Compound	Symmetry	System	Method	Remark	Result
InTlBi2	P3m1	at 3 GPa	GGA-PBEsol	-	density of states within about 0.2 eV of the Fermi level 0.101 states/eV per atom
rhombohedral Al2MgAs2	R-3m	-	GGA-PBEsol	-	density of states within about 0.2 eV of the Fermi level 0.058 states/eV per atom
orthorhombic Cu3CTe	Pmmm	-	SCAN	-	density of states within about 0.2 eV of the Fermi level 0.661 states/eV per atom
1T-TiSe2	P-3m1	at 3 GPa	GFN1-xTB (tight binding)	doubtful: it relaxed to a cell whose proportions differ from the given one's by over 8%	density of states within about 0.2 eV of the Fermi level 2.158 states/eV per atom; mean Fermi velocity 0.558 10⁵ m/s
CrSi2-type tantalum digermanide	-	+2.25% biaxial strain in the (0001) plane, other dimensions held	GGA-PBE	-	density of states within about 0.2 eV of the Fermi level 0.365 states/eV per atom
rhombohedral SnHg3Ca2	R-3m	on the lattice of Ca2Hg3Ge	GGA-PBE	doubtful: the k-mesh, or the interpolation on it, may be too coarse	density of states within about 0.2 eV of the Fermi level 0.480 states/eV per atom
hexagonal SnIn2NiO6	P-6m2	+2.4% biaxial strain in the (0001) plane	vdW-DF2	-	density of states within about 0.2 eV of the Fermi level 0.147 states/eV per atom
trigonal Ga2Na2SSe3	P3m1	on the lattice of In2Ga2SSe3	PBE+D3(BJ)	-	density of states within about 0.2 eV of the Fermi level 1.066 states/eV per atom
cubic selenium	Pm-3m	started as R-3m	r²SCAN+D4	-	density of states within about 0.2 eV of the Fermi level 0.461 states/eV per atom; mean Fermi velocity 16.76 10⁵ m/s; energy relative to the Pm-3m structure 0.00 meV/atom
orthorhombic MoTi3Si4	Pmmm	-2.25% biaxial strain in the (010) plane	GGA-PBEsol	-	density of states within about 0.2 eV of the Fermi level 0.592 states/eV per atom; mean in-plane stress, positive in tension -7.538 GPa
cubic MnIrSb	F-43m	on the lattice of NiMnSb	r2SCAN meta-GGA	-	density of states within about 0.2 eV of the Fermi level 0.376 states/eV per atom; mean Fermi velocity 5.177 10⁵ m/s; spin polarisation near the Fermi level 54.62 %; largest spin moment on one atom 3.301 μB
tetragonal Nb4N5	I4/m	-	DFT-LDA	-	density of states within about 0.2 eV of the Fermi level 0.216 states/eV per atom
IrPt2PdSi4	Pm	+1.5% uniaxial strain along [001]	GGA-PBE	-	density of states within about 0.2 eV of the Fermi level 0.256 states/eV per atom; energy relative to the unstrained cell 2.099 meV/atom; uniaxial stress, positive in tension 2.820 GPa
AlB2-type yttrium disilicide	-	+3% biaxial strain in the (0001) plane	PBEsol+SOC	-	density of states within about 0.2 eV of the Fermi level 0.568 states/eV per atom
orthorhombic WTaCN	Pmm2	-1.5% uniaxial strain along [001]	WC	-	density of states within about 0.2 eV of the Fermi level 0.086 states/eV per atom
orthorhombic WTiSi2	Pmm2	-	WC	-	density of states within about 0.2 eV of the Fermi level 0.421 states/eV per atom; mean Fermi velocity 5.769 10⁵ m/s